hybrid DFT (HSE06) predicts that Ba2U2O7 [Imma] has a computed minimum direct energy gap of 3.63 eV.
r2SCAN+rVV10 predicts that Mg2Ag5Sn [P4/mmm] has a shear modulus of 20 GPa and an elastic modulus (E) of 57 GPa.
r2SCAN+rVV10 gives Sn2RhLa3 [Pnma, #62] a formation energy per atom of -0.93 eV per atom.
r2SCANh predicts that SnBe8Cd7O16 [I-4, #82] (no spin) has a volume per atom of 10.4 A^3/atom.
DFT (r2SCAN) gives a (110)-oriented Heusler InZrAu2 surface an electron work function of 4.57 eV.
r2SCAN+rVV10 gives Pd5GeSb [P63] a shear modulus of 34 GPa and an elastic modulus (E) of 96 GPa.
DFT (r2SCAN) predicts that SnCu2Li [P6_3/mmc, #194] (face: (1 0 0)) has an E_surf of the energetically most favourable (100) termination of 0.81 J m⁻².
DFT (r2SCAN) predicts that CeCsS2 [R-3m, #166] has a bulk modulus B of 39 GPa.
DFT (r2SCAN) predicts that Al3Au2CuEr3 [P-62m, #189] (remark: 4f moments left out) has a magnetic moment per atom of 0.00 μB per atom.
HSE06, as a correction to r2SCAN+rVV10 predicts that a (001)-oriented AgTbTe2 surface [P-42_1m, #113] (remark: 4f levels left out) has a HSE06 depth of the valence band maximum below the vacuum level of 5.23 eV and a HSE06 electron affinity of 3.75 eV.
r2SCAN+rVV10 gives MoCu2Br6 [R-3, #148] an energy of exfoliation of 17.7 meV/Å^2.
DFT (r2SCAN) gives Ge32NSe31 [Pm-3m, #221] a volume per atom of 21.8 A^3/atom.
r2SCAN+U gives WTiO4 [P2/m, #10] a bulk modulus B of 242 GPa.
vdW-DF3-opt2 predicts that In2HgSe2 [R-3m, #166] has a density of 6.24 g/cm^3.
DD-RSH-CAM with spin-orbit coupling predicts that Zn3CdTe4 [P-43m, #215] has a computed energy gap of 2.20 eV.
a search for hops corrected in HSE06 (with a learned potential, which alone relaxed some or all structures) gives double perovskite strontium nickel tungstate [I4/m, #87] a HSE06 migration barrier of interstitial Cu along the lowest-energy path of 0.623 eV.
DFT (r2SCAN) predicts that Bi2In5 [C2/m, #12] has a formation energy per atom of 0.04 eV per atom.
DFT (r2SCAN) gives AlAgPd2 [P4/mmm, #123] a volume per atom of 15.1 A^3/atom.
DFT (r2SCAN) predicts that V54S [P4/mmm] (no spin) has a formation energy per atom of -0.02 eV per atom.
DFT-PBEsol gives Cr3AlC2 MAX phase [P63/mmc] a density of 5.70 g/cm^3, an energy above the convex hull of competing phases of 80 meV atom⁻¹ and a density of states at the Fermi level of 0.78 per eV per atom.
HSE06+D3 gives BiErCl6 [C2, #5] a density of 4.16 g/cm^3 and an energy above the convex hull of competing phases of 20 meV atom⁻¹.
the study of doping limits (r2SCAN, against HSE06's band edges) predicts that CuPt-ordered GaInP2 [R3m, #160] has an E_CBM − E_pin for n-type doping of -0.52 eV and a p-type pinning level E_pin − E_VBM of -0.48 eV.
DFT (r2SCAN) predicts that a (10-1)-oriented Ir7Co24HfSc16 surface [C2/m, #12] has an E_surf of 2.04 J m⁻².
DFT (r2SCAN) predicts that Heusler ScNi2Sn [Fm-3m] has a magnetic moment per atom of 0.00 μB per atom.
DFT (r2SCAN) gives Pt8Hf [I4/mmm, #139] a formation energy per atom of -0.56 eV per atom.
HSEsol gives SnNd8Ag7Cs16Br48 [Fm-3m, #225] a volume per atom of 36.7 A^3/atom.
DFT (r2SCAN) gives Ti3Y5N8 [R-3m, #166] a volume per atom of 12.4 A^3/atom.
r2SCAN+rVV10 predicts that Ca2(O2)F2 [C2/m] has a density of 3.23 g/cm^3, an energy above the convex hull of competing phases of 8 meV atom⁻¹ and a cohesive energy Ec of 5.22 eV per atom.
DFT-PBEsol gives AlTlSc4 [P-6m2, #187] a volume per atom of 21.6 A^3/atom.
r2SCANh gives Ag16Ga7SbB8S32 [P1] (no spin) a density of 4.73 g/cm^3.
r2SCAN+rVV10 predicts that IrCd16Hg7Se16S8 [P1, #1] has a magnetic moment per atom of 0.00 μB per atom.
DFT (r2SCAN) gives a dilute Pd solute in Zr2TiC3 [P-3m1] an enthalpy of dissolution per Pd atom of 1.14 eV, a palladium solution energy E_sol at saturation of 1.92 eV and a change in supercell volume due to one Pd atom of 13.8 Å^3.